Crystal  Symmetry  System  Method  Remark  Result
Rh3Pt5  C2  neutral Pt vacancy (next to 6 Pt and 6 Rh), 32-atom cell, Pt-rich  r2SCAN+SOC  doubtful: it includes the strain energy of another functional's geometry  ΔEf 1.14 eV
TaNb3C2N2  P-6m2  (11-20) surface, 6.0 Å film  r2SCAN+SOC  doubtful: it includes the strain energy of another functional's geometry  surface energy σ 3.03 J m-2
monoclinic Ca2AlF8  #12  -  DFT (LDA)  -  cell volume per atom 12.1 Å^3/atom
rhombohedral NaRhSe2  #166  -  GW (G₀W₀@r2SCAN)  -  calculated largest energy gap near the Fermi level 1.331 eV; calculated HOMO-LUMO gap 1.331 eV
Hf2AlN MAX phase  #194  neutral point defect Al_{Hf}, 32-atom cell, from the pure elements  DFT-r2SCAN  -  ΔEf 2.23 eV
cubic triiron silicide  #225  point defect Sb_{Si}, 1 in 8  DFT-r2SCAN  -  near-Fermi-level density of states (DOS, window half-width ≈ 0.4 eV) 0.726 states/eV per atom; near-EF spin polarization -43.47 %; net spin magnetization integrated over the cell 53.21 μB; largest single-site spin moment (m_max) 2.712 μB
tetragonal rubidium hexaiodopalladate(IV)  #87  (101) slab, 12.7 Å film  BLYP  -  EA 4.88 eV
trigonal Mg2NiO3(11-20) surface  #164  6.0 Å film  DFT-PBEsol  -  largest single-site spin moment (m_max) 1.447 μB